Calculated properties

crystal	symmetry	system	method	remark	result
baddeleyite-type HfO2	-	Li at an interstitial site paired with Ca replacing Hf, most stable geometry for each charge state	HSE06	not checked against measurements	change in formation energy at a hydrostatic volume change of -1.5% (charge -1, Fermi level at the valence band top) 184 meV; change in formation energy at a hydrostatic volume change of +1.5% (charge -1, Fermi level at the valence band top) -171 meV; change in formation energy at -2% biaxial strain in the (001) plane (charge -1, Fermi level at the valence band top) 424 meV; change in formation energy at -1% strain under uniaxial stress along [100] (charge -1, Fermi level at the valence band top) 118 meV; change in formation energy at +1% strain under uniaxial stress along [100] (charge -1, Fermi level at the valence band top) -123 meV
CuAu-I ordered InGaAs2	P-4m2	Hf on Ga's site, an ordered alloy, in its lowest form at each charge	HSE06	not checked against measurements	change in formation energy at a hydrostatic volume change of -1.5% (charge +1, Fermi level at the valence band top) 80 meV; change in formation energy at a hydrostatic volume change of +1.5% (charge +1, Fermi level at the valence band top) -76 meV; change in formation energy at -2% biaxial strain in the (001) plane (charge +1, Fermi level at the valence band top) 216 meV; change in formation energy at +2% biaxial strain in the (001) plane (charge +1, Fermi level at the valence band top) -173 meV; change in formation energy at -1% strain under uniaxial stress along [100] of the tetragonal cell (charge +1, Fermi level at the valence band top) 90 meV; change in formation energy at +1% strain under uniaxial stress along [100] of the tetragonal cell (charge +1, Fermi level at the valence band top) -18 meV
rutile SnO2	P42/mnm	F on O's site next to Zn on Sn's site, in its lowest form at each charge	HSE06	the supercell may bias an open shell's anisotropy; not checked against measurements	change in formation energy at a hydrostatic volume change of -1.5% (charge 0) 45 meV; change in formation energy at a hydrostatic volume change of +1.5% (charge 0) -55 meV; change in formation energy at -2% biaxial strain in the (001) plane (charge 0) 89 meV; change in formation energy at +2% biaxial strain in the (001) plane (charge 0) -137 meV; change in formation energy at -1% strain under uniaxial stress along [100] (charge 0) 9 meV; change in formation energy at +1% strain under uniaxial stress along [100] (charge 0) -13 meV
bixbyite In2O3	Ia-3	Mg on In's site next to Si on In's site, in its lowest form at each charge	HSE06	not checked against measurements	change in formation energy at a hydrostatic volume change of -1.5% (charge 0) -203 meV; change in formation energy at a hydrostatic volume change of +1.5% (charge 0) 181 meV; change in formation energy at -2% biaxial strain in the (001) plane in the most favourable orientation (charge 0) -403 meV; change in formation energy at +2% biaxial strain in the (001) plane in the most favourable orientation (charge 0) 83 meV; change in formation energy at -1% strain under uniaxial stress along [110] in the most favourable orientation (charge 0) -70 meV; change in formation energy at +1% strain under uniaxial stress along [110] in the most favourable orientation (charge 0) -11 meV
alpha-quartz SiO2	-	Sn replacing Si paired with S replacing O, most stable geometry for each charge state	HSE06	the supercell may bias an open shell's anisotropy; not checked against measurements	change in formation energy at a hydrostatic volume change of -1.5% (charge +1, Fermi level at the valence band top) 71 meV; change in formation energy at a hydrostatic volume change of +1.5% (charge +1, Fermi level at the valence band top) -62 meV; change in formation energy at -2% biaxial strain in the (001) plane (charge +1, Fermi level at the valence band top) 182 meV; change in formation energy at +2% biaxial strain in the (001) plane (charge +1, Fermi level at the valence band top) -138 meV; change in formation energy at -1% strain under uniaxial stress along [100] in the most favourable orientation (charge +1, Fermi level at the valence band top) -9 meV; change in formation energy at +1% strain under uniaxial stress along [100] in the most favourable orientation (charge +1, Fermi level at the valence band top) -68 meV
cuprite (Cu2O)	-	Zn replacing Cu paired with Zn replacing Cu, most stable geometry for each charge state	HSE06	not checked against measurements	change in formation energy at a hydrostatic volume change of -1.5% (charge 0) 58 meV; change in formation energy at a hydrostatic volume change of +1.5% (charge 0) -67 meV; change in formation energy at -2% biaxial strain in the (001) plane in the most favourable orientation (charge 0) -6 meV; change in formation energy at +2% biaxial strain in the (001) plane in the most favourable orientation (charge 0) -83 meV; change in formation energy at -1% strain under uniaxial stress along [110] in the most favourable orientation (charge 0) -3 meV; change in formation energy at +1% strain under uniaxial stress along [110] in the most favourable orientation (charge 0) -31 meV
ZnO	-	S replacing O paired with Li replacing Zn, most stable geometry for each charge state	HSE06	not checked against measurements	change in formation energy at a hydrostatic volume change of -1.5% (charge -1, Fermi level at the valence band top) 104 meV; change in formation energy at a hydrostatic volume change of +1.5% (charge -1, Fermi level at the valence band top) -108 meV; change in formation energy at -2% biaxial strain in the (001) plane (charge -1, Fermi level at the valence band top) 120 meV; change in formation energy at +2% biaxial strain in the (001) plane (charge -1, Fermi level at the valence band top) -148 meV; change in formation energy at -1% strain under uniaxial stress along [100] in the most favourable orientation (charge -1, Fermi level at the valence band top) -6 meV; change in formation energy at +1% strain under uniaxial stress along [100] in the most favourable orientation (charge -1, Fermi level at the valence band top) -39 meV
zinc-blende GaP	F-43m	Tc on Ga's site, in its lowest form at each charge	HSE06	not checked against measurements	change in formation energy at a hydrostatic volume change of -1.5% (charge 0) -22 meV; change in formation energy at a hydrostatic volume change of +1.5% (charge 0) 22 meV; change in formation energy at -2% biaxial strain in the (001) plane in the most favourable orientation (charge 0) -36 meV; change in formation energy at +2% biaxial strain in the (001) plane in the most favourable orientation (charge 0) 33 meV; change in formation energy at -1% strain under uniaxial stress along [110] in the most favourable orientation (charge 0) -9 meV; change in formation energy at +1% strain under uniaxial stress along [110] in the most favourable orientation (charge 0) 8 meV
AlN	-	S replacing N paired with Be replacing Al, most stable geometry for each charge state	HSE06	not checked against measurements	change in formation energy at a hydrostatic volume change of -1.5% (charge 0) 133 meV; change in formation energy at a hydrostatic volume change of +1.5% (charge 0) -132 meV; change in formation energy at -2% biaxial strain in the (001) plane (charge 0) 269 meV; change in formation energy at +2% biaxial strain in the (001) plane (charge 0) -278 meV; change in formation energy at -1% strain under uniaxial stress along [100] in the most favourable orientation (charge 0) 30 meV; change in formation energy at +1% strain under uniaxial stress along [100] in the most favourable orientation (charge 0) -58 meV
Ge	-	substitutional vanadium atom, most stable geometry for each charge state	HSE06	-	change in formation energy at a hydrostatic volume change of -1.5% (charge -1, Fermi level at the valence band top) 38 meV; change in formation energy at a hydrostatic volume change of +1.5% (charge -1, Fermi level at the valence band top) -38 meV; change in formation energy at -2% biaxial strain in the (001) plane (charge -1, Fermi level at the valence band top) -60 meV; change in formation energy at +2% biaxial strain in the (001) plane (charge -1, Fermi level at the valence band top) -262 meV; change in formation energy at -1% strain under uniaxial stress along [110] (charge -1, Fermi level at the valence band top) -55 meV; change in formation energy at +1% strain under uniaxial stress along [110] (charge -1, Fermi level at the valence band top) -63 meV
rhombohedral LaAlO3	R-3c, rhombohedral	Sr replacing La, most stable geometry for each charge state	HSE06	rough, as the host's stress is far from linear; the supercell may bias an open shell's anisotropy; not checked against measurements	change in formation energy at a hydrostatic volume change of -1.5% (charge 0) 10 meV; change in formation energy at a hydrostatic volume change of +1.5% (charge 0) -14 meV; change in formation energy at +2% biaxial strain in the (001) plane (charge 0) -80 meV; change in formation energy at -1% strain under uniaxial stress along [100] in the most favourable orientation (charge 0) 5 meV; change in formation energy at +1% strain under uniaxial stress along [100] in the most favourable orientation (charge 0) -18 meV
corundum (Al2O3)	-	Y replacing Al paired with Y replacing Al, most stable geometry for each charge state	HSE06	not checked against measurements	change in formation energy at a hydrostatic volume change of -1.5% (charge 0) 621 meV; change in formation energy at a hydrostatic volume change of +1.5% (charge 0) -609 meV; change in formation energy at -2% biaxial strain in the (001) plane (charge 0) 1759 meV; change in formation energy at +2% biaxial strain in the (001) plane (charge 0) -1660 meV; change in formation energy at -1% strain under uniaxial stress along [100] in the most favourable orientation (charge 0) 290 meV; change in formation energy at +1% strain under uniaxial stress along [100] in the most favourable orientation (charge 0) -314 meV
ordered Hf0.5Zr0.5O2	Pc, monoclinic	Ti replacing Hf paired with C replacing O, ordered phase of the alloy, minimum-energy defect configuration at each q	HSE06	not checked against measurements	change in formation energy at a hydrostatic volume change of -1.5% (charge +2, Fermi level at the valence band top) -6 meV; change in formation energy at a hydrostatic volume change of +1.5% (charge +2, Fermi level at the valence band top) -11 meV; change in formation energy at -2% biaxial strain in the (001) plane (charge +2, Fermi level at the valence band top) -34 meV; change in formation energy at +2% biaxial strain in the (001) plane (charge +2, Fermi level at the valence band top) -52 meV; change in formation energy at -1% strain under uniaxial stress along [100] (charge +2, Fermi level at the valence band top) -11 meV; change in formation energy at +1% strain under uniaxial stress along [100] (charge +2, Fermi level at the valence band top) 8 meV
rutile GeO2	P42/mnm	Al on Ge's site next to a vacancy of O, in its lowest form at each charge	HSE06	not checked against measurements	change in formation energy at a hydrostatic volume change of -1.5% (charge -1, Fermi level at the valence band top) 37 meV; change in formation energy at a hydrostatic volume change of +1.5% (charge -1, Fermi level at the valence band top) -51 meV; change in formation energy at -2% biaxial strain in the (001) plane (charge -1, Fermi level at the valence band top) 238 meV; change in formation energy at +2% biaxial strain in the (001) plane (charge -1, Fermi level at the valence band top) -284 meV; change in formation energy at -1% strain under uniaxial stress along [100] (charge -1, Fermi level at the valence band top) 42 meV; change in formation energy at +1% strain under uniaxial stress along [100] (charge -1, Fermi level at the valence band top) -32 meV